First-principles data

Task: estimate the PET-OMat-S (machine-learned potential) result for tetragonal Al₃Co [P4/mmm] (under biaxial strain of +1.6% in the (001) plane).
Answer: lowest optical phonon at the zone centre (negative if imaginary) 55.41 cm⁻¹

Q: What does PBE give for rhombohedral ScYO₃ [R3̄c]?
A: The lowest optical phonon at the zone centre (negative if imaginary) is -172.6 cm⁻¹, the mean electronic relative permittivity is 4.753, the long-wavelength refractive index (mean over directions) is 2.180 and the birefringence (extraordinary less ordinary index) is -0.105.